Sr8Ag2In [C2/m] / r2SCAN meta-GGA / average Bader charge of Sr 0.97 e / average Bader charge of Ag -2.47 e / average Bader charge of In -2.79 e
Pt2PrB2C [#139] / r2SCAN meta-GGA / mean atomic volume 13.3 Å^3/atom
Ca8Mg2Ni [C2/m] / r2SCAN meta-GGA / second-order elastic constant C$_{46}$ 3.5 GPa
tetragonal GePd$_2$SbSr [P4/nmm] / r2SCAN meta-GGA / colour parameter L* 83 / a* value -6 / CIELAB yellow-blue coordinate b* 28 / chroma C* 29